DFT results

r²SCAN+U run on KCoO2 (P4/mmm) finished: E_f = -1.17 eV/atom